DFT-r2SCAN predicts that Au9 Ti1 (010) (space group C2/m, #12) (slab thickness = 6.0 Å) has a surface energy of 1.24 J/m².
PET-OMAD-S (machine-learned potential) predicts that Mg2 Si1 Zn1 (010) (space group Amm2, #38) (slab thickness = 7.8 Å) has a surface energy of 0.88 J/m².
DFT-r2SCAN predicts that ordered Mg0.75Zn0.25O (010) (space group Cm, #8) (slab thickness = 4.9 Å) has a surface energy of 1.48 J/m².
SevenNet-l3i5 (machine-learned potential) gives C2 La2 O1 (010) (space group C2/c, #15) (slab thickness = 6.4 Å) a surface energy of 0.65 J/m².
PET-OMat-S (machine-learned potential) predicts that the (100) surface of Mn3Co2 (space group C2/m) (8.2 Å film) has a surface energy of 2.85 J/m².
optB88-vdW predicts that the (110) surface of Ti2MoNi (space group P4/mmm) (8.7 Å film) (remark: doubtful: it includes the strain energy of another functional's geometry) has a surface energy of 2.35 J/m².
DFT-r2SCAN gives Al4 Sc1 Y3 (110) (space group P4/mmm, #123) (slab thickness = 9.9 Å) a surface energy of 1.15 J/m².
MEAM (force field) predicts that Ni4 Ti1 (110) (space group I4/m, #87) (slab thickness = 11.9 Å) has a surface energy of 2.14 J/m².
DFT-r2SCAN gives the (100) surface of K2SnBr4 (space group C2/m) (6.2 Å film) a surface energy of 0.17 J/m².
DFT-r2SCAN gives the (100) surface of SrZnAsF (space group P4/nmm) (8.1 Å film) a surface energy of 0.76 J/m².
DFT-HSE06 gives Ca8 Mg2 Rh1 (001) (space group C2/m, #12) (slab thickness = 6.7 Å) (remark: doubtful: it includes the strain energy of another functional's geometry) a surface energy of 0.50 J/m².
DFT-PBEsol gives the (11-20) surface of ScTlGeBr6 (space group P312) (10.5 Å film) a surface energy of 0.17 J/m².
DFT-PBEsol predicts that Ge1 Mo1 Ru1 (11-20) (space group P-6m2, #187) (slab thickness = 8.4 Å) has a surface energy of 2.49 J/m².
DFT-HSE06 gives the (110) surface of Ir4Al (space group I4/m) (8.5 Å film) (remark: doubtful: it includes the strain energy of another functional's geometry) a surface energy of 3.14 J/m².
r²SCAN+SOC gives Bi2 Ca6 Pd1 (10-10) (space group P-62m, #189) (slab thickness = 14.5 Å) (remark: doubtful: it includes the strain energy of another functional's geometry) a surface energy of 0.51 J/m².
DFT-r2SCAN gives the (10-10) surface of Y6RuSb2 (space group P-62m) (7.0 Å film) a surface energy of 0.91 J/m².